Calculated properties

tetragonal Hg2Zn3S4Se (space group #119) by vdW-DF3-opt1 => harmonic average of the effective mass of holes over crystal directions 0.141 m₀
tetragonal AgTaN2 (space group #122) by DFT (r2SCAN) => harmonic average of the effective mass of holes over crystal directions 0.882 m₀